Calculations on an In atom (bonded to 5 O at 2.04 to 2.24 Å) in low-density amorphous InGaZnO4 (5.53 g/cm³) (pristine, quenched model 4) with r2SCAN meta-GGA (remark: such values missed their lab check, which had only other elements; a learned potential made the glass; the sign means little, as η is near 1) yield a ¹¹⁵In C_Q of -381 MHz and a quadrupole asymmetry parameter η of 0.99.